{"compound": "V_O in amorphous Ga-Zn-O (Ga:Zn = 2:1 at. ratio)", "system": "number of atoms: 168, sample index: 6, Fermi level: CBM, reference: ½O2", "method": "DD-PBE0", "remark": "a learned potential made the glass; not checked against measurements; the highest saddle's energy is only estimated", "E_f + Em (lowest formation energy, long-range migration barrier), q = +2 [eV]": 6.40}